First-principles data

Q: What does rev-vdW-DF2 give for the band of the Si-O stretch of OH bonded to Si (mixed with the bend of OH bonded to Si; motion of the slab's own bonds; 5 modes per cell) at the reacting site before the step O-H* + Ru(EtCp)(dmpd) → O-Ru(dmpd)* + EtCpH (dmpd = 2,4-dimethylpentadienyl) on (101) surface of α-cristobalite SiO₂ with 4.9 Q³ silanols/nm² (1.6 nm² supercell) (remark: such values missed their lab check in r2SCAN+rVV10)?
A: The intensity-weighted band centre (harmonic) is 894 cm^-1.

Q: What does r2SCAN+rVV10 give for the band of the bend of OH bonded to two Al (the 5th highest in wavenumber of 7 such; 2 modes per cell) at the reacting site before the step O-H* + (O)2MoF4* → (O)3MoF3* + HF (earlier: MoF6 binds at O-H and loses F as HF, then the grafted group loses F as HF to another O-H) on hydroxylated α-Al₂O₃(0001) surface with 15.3 bridging OH groups per nm² (1.4 nm² supercell) (remark: such values missed their lab check in r2SCAN+rVV10; less sure, as it couples to atoms that were held)?
A: The intensity-weighted band centre (harmonic) is 798 cm^-1.

Q: What does PBEsol give for the band of the symmetric C-H stretch of CH3 bonded to Si (3 modes per cell) at the reacting site after the step O-H* + SiMe3(NMe2) → O-SiMe3* + HNMe2 on Si(111), with one OH on each top Si atom (1.2 nm² cell) (remark: an idealized termination; the product may have lower forms)?
A: The intensity-weighted band centre (harmonic) is 2938 cm^-1.

Task: estimate the PBEsol result for the band of the umbrella of CH3 bonded to Ru and Si (2 modes per cell) at the reacting site after the step SiHMe3 → SiMe3* + H* on Ru(0001) with no preadsorbed species (1.0 nm² supercell) (remark: such values missed their lab check in r2SCAN+rVV10; the product may have lower forms).
Answer: intensity-weighted band centre (harmonic) 1269 cm^-1

Q: What does rev-vdW-DF2 give for the band of the C-C stretch of CH bonded to two C and Co (the lower in wavenumber of 2 such; one mode per cell) at the reacting site after the step CoCp(CO)2 → Co(C5H5)(CO)* + CO* on bare Mo(110) (1.1 nm² cell) (remark: such values missed their lab check in r2SCAN+rVV10; the product may have lower forms)?
A: The harmonic wavenumber is 1100 cm^-1.

Task: estimate the RPBE result for a substitutional Al dopant neighboring interstitial F (Al_Ge–Fᵢ) in germanium (at the measured lattice, charge -2, C3v symmetry, local vibrational mode: the highest of 2, mainly a stretch of Al-F).
Answer: harmonic wavenumber for a supercell of 64 lattice sites with single-k-point sampling 506 cm^-1

Task: estimate the r²SCAN result for a substitutional B impurity at the Ga site neighboring a substitutional Sn impurity at the Ga site (B_Ga–Sn_Ga) in gallium nitride (charge +1, C1 symmetry, local vibrational mode: the 3rd highest of 7) (remark: may lie within the host's longitudinal optical band).
Answer: harmonic wavenumber 756 cm^-1 and harmonic LVM frequency for ¹⁰B instead of ¹¹B at the defect B site 768 cm^-1

Q: What does HSE06 at r2SCAN's lattice give for C on O's site next to Zr on Hf's site in HfO2 (Pca21) (charge +1, at a 4-fold site of O, C1 symmetry, local vibrational mode: the only one, mainly a stretch of O-C) (remark: its lab check passed, but had no case like this)?
A: The harmonic wavenumber is 1007 cm^-1.